Calculated properties

AgInO₂ (silver indium oxide) in No. 160 | MACE-MPA-0 (machine-learned potential) | formation enthalpy -1.08 eV per atom
3C-silicon carbide in No. 216 | DFT-LDA (remark: doubtful: it includes the strain energy of another functional's geometry) | formation enthalpy -0.29 eV per atom; vs experiment: formation enthalpy -62.7 kJ/mol (3C, 298 K)